DFT results

formula & symmetry & system & functional & remark & result \\
\hline
diamond (carbon) & - & aluminum at a substitutional site next to nitrogen at a substitutional site, charge -1, spin 1/2, about Cs symmetry, nucleus: C with 4 C at 1.53 to 1.55 Å, 2.36 Å from the atom with the most spin & r2SCAN on HSE06 geometries & in a test radical the isotropic part was over 25% off the all-electron value & ¹³C isotropic hyperfine parameter a$_{iso}$ 22.1 MHz; axial component b of the carbon-13 hyperfine tensor (A∥ = a + 2b) 1.55 MHz \\
4H-SiC & P63mc & Be on Si's site next to P on C's site, 4H polytype, charge 0, spin 1/2, on the hexagonal site of Si and the quasi-cubic site of C, about C1 symmetry, nucleus: C with 1 Be at 1.81 Å and 3 Si at 1.85 to 1.86 Å, 2.95 Å from the atom with the most spin & r2SCAN on HSE06 geometries & in a test radical the isotropic part was over 25% off the all-electron value & ¹³C isotropic hyperfine parameter a$_{iso}$ 16.7 MHz; axial component b of the carbon-13 hyperfine tensor (A∥ = a + 2b) 7.45 MHz \\
h-BN & P63/mmc & B on N's site next to C on N's site, at the measured lattice, charge 0, spin 1/2, about C1 symmetry, nucleus: C with 4 B at 1.50 to 1.87 Å, part of the defect, 1.87 Å from the atom with the most spin & DD-PBE0 on HSE06 geometries & - & ¹³C isotropic hyperfine parameter a$_{iso}$ 12.6 MHz; axial component b of the carbon-13 hyperfine tensor (A∥ = a + 2b) 9.27 MHz; spin-up minus spin-down electron count in the atom's Voronoi cell 0.075 electrons \\
indium(III) phosphide & - & carbon-for-phosphorus substitution next to a carbon-for-phosphorus substitution, charge +1, spin 1/2, about Cs symmetry, nucleus: C with 1 C at 1.26 Å and 3 In at 2.34 to 2.57 Å, part of the defect, 5.12 Å from the atom with the most spin & DD-PBE0 on HSE06 geometries & this charge is never the stable one & ¹³C isotropic hyperfine parameter a$_{iso}$ -0.73 MHz; axial component b of the carbon-13 hyperfine tensor (A∥ = a + 2b) 0.02 MHz; spin-up minus spin-down electron count in the atom's Voronoi cell -0.001 electrons \\
alpha-quartz SiO2 & P3221 & C on Si's site next to S on O's site, charge -1, spin 1/2, about C1 symmetry, nucleus: C with 3 O at 1.33 to 1.36 Å, part of the defect and with the most spin & r2SCAN on HSE06 geometries & a lower, rearranged state exists; in a test radical the isotropic part was over 25% off the all-electron value & ¹³C isotropic hyperfine parameter a$_{iso}$ 507 MHz; axial component b of the carbon-13 hyperfine tensor (A∥ = a + 2b) 71.5 MHz \\